Computed values

GGA-PBEsol predicts that Ru3Ti3BP2 (P-62m) has a volume of 12.7 Å³/atom.
PET-OMat-S (machine-learned potential) predicts that TiWTa2 (Fm-3m) (constrained to the Ta2WCu lattice) has a lowest optical phonon at the zone centre (negative if imaginary) of 132.9 cm⁻¹.
r2SCAN meta-GGA gives Cu2TlCsBr3Cl (P1) ((001)-plane biaxial strain: -2.4%) (remark: doubtful: two programs disagree under PBEsol) a shortest distance from Cl to its first shell of neighbours of 2.125 Å and a longest distance from Cl to its first shell of neighbours of 2.125 Å.
PET-OMat-S (machine-learned potential) gives AlAg2 (Cm) (remark: without LO-TO splitting) a highest zone-center phonon of 246 cm-1.
PET-OMat-S (machine-learned potential) predicts that ordered Hg0.8Mg0.2Se0.8Te0.2 (Imm2) has a lowest optical phonon at the zone centre (negative if imaginary) of 19.46 cm⁻¹.
GGA-PBEsol predicts that ZnYPO (R-3m) (+6.75% shear, axes [1-100] and [11-20]) (remark: without LO-TO splitting) has a highest zone-center phonon of 459 cm-1.
HSE06 hybrid DFT predicts that La2YSn (P4/mmm) has a calculated band gap of 0.00 eV.
PET-OMAD-S (machine-learned potential) predicts that LiNaTe (P4/nmm) (remark: without LO-TO splitting) has a highest zone-center phonon of 354 cm-1.
GW (G0W0 from PBEsol) gives CsCl-type LiPd a density of states within about 0.2 eV of the Fermi level of 0.376 states/eV per atom and a mean Fermi velocity of 8.123 10⁵ m/s.
GGA-PBEsol gives CaGeO3 perovskite (Pnma) (+1% axial strain along [001] at fixed cross-section) a lowest optical phonon at the zone centre (negative if imaginary) of 138.7 cm⁻¹, a mean electronic relative permittivity of 4.603 and a long-wavelength refractive index (mean over directions) of 2.145.
OFR2 predicts that TiCuGe (P4/nmm) has a density of states within about 0.2 eV of the Fermi level of 0.480 states/eV per atom.
DFT-LDA gives Pt2NbZn (P4/mmm) a density of states within about 0.2 eV of the Fermi level of 0.368 states/eV per atom, a shear modulus (Hill average) of 104.0 GPa, a Young's modulus (Hill average) of 272.5 GPa, an elastic constant C11 of 407.3 GPa, an elastic constant C12 of 119.5 GPa and an elastic constant C13 of 195.5 GPa.
HSE06+D3(BJ) predicts that Al2S3 (C2/m) has a calculated band gap of 3.21 eV. As measured, Al2S3 (α, P61) has a band gap of 4.1 eV (300 K).
rVV10 predicts that ordered Ta1.5Nb0.5CSe2 (Cm) has a formation energy of -0.75 eV/atom.
LDA (VWN) gives ordered In0.5Ga0.5S (P3m1) a calculated band gap of 0.82 eV.
r2SCAN meta-GGA predicts that RuMnTaTi (Cmm2) has a calculated band gap of 0.00 eV.
LAK predicts that GaRe5 (Cmmm) has a density of states within about 0.2 eV of the Fermi level of 0.834 states/eV per atom.
r2SCAN+SOC predicts that Ru3Ti2P2 (R3m) has a hole mass (harmonic mean over directions) of 0.334 m_e.
HSE06 hybrid DFT gives PtMoHfS6 (P3m1) a density of states within about 0.2 eV of the Fermi level of 0.095 states/eV per atom.
HISS gives AlGa2Sb3 (F222) a density of states within about 0.4 eV of the Fermi level of 0.295 states/eV per atom.
optB86b-vdW predicts that CoRuV6 (Pm-3) has a volume of 12.8 Å³/atom.
PET-MAD-S 1.6 (machine-learned potential) gives Mg2CdSe3 (Immm) a volume of 21.4 Å³/atom.
r2SCAN+D3(BJ) gives InSc3O4Cl2Br2 (Fmm2) a density of 3.843 g/cm³, a mean distance to the nearest neighbour of 2.239 Å, a lattice constant a of 7.068 Å, a lattice constant b of 7.918 Å, a lattice constant c of 16.81 Å and a mean distance from Sc to its 4 nearest neighbours of 2.101 Å.
r2SCAN+SOC gives Pd5Zn2Cu (I4/mmm) a calculated band gap of 0.00 eV.
HSE06 hybrid DFT predicts that HgMg2S2Se (R3m) (remark: without LO-TO splitting) has a highest zone-center phonon of 341 cm-1.
GGA-PBEsol predicts that In2Ga3As4Sb (Cm) (on the lattice of In2Al3As4Sb) has a calculated band gap of 0.00 eV.
HSE06 hybrid DFT predicts that ZnPb3S2Se2 (R3m) (constrained to the Pb3CdS2Se2 lattice) has a calculated band gap of 1.20 eV.
LDA (VWN) gives SnTaSSe3 (P3m1) a density of states within about 0.2 eV of the Fermi level of 0.559 states/eV per atom.
optB88-vdW gives Ge3O4 (P2_1/c) (+1.5% [001] uniaxial strain) an energy relative to the unstrained cell of 1.092 meV/atom and a uniaxial stress, positive in tension of 1.738 GPa.
BEEF-vdW gives TiZrHfTe6 (P312) a formation energy of -0.77 eV/atom.
r2SCAN meta-GGA predicts that AlLaLi2O4 (I-42m) has a lattice constant a of 5.196 Å, a lattice constant c of 6.659 Å, a density of 4.503 g/cm³, a mean distance to the nearest neighbour of 1.909 Å, a shortest distance from La to its first shell of neighbours of 2.430 Å and a longest distance from La to its first shell of neighbours of 2.746 Å.
GGA-PBEsol predicts that ordered Rb0.5Cs0.5ScS2 (P-6m2) has a volume of 24.1 Å³/atom.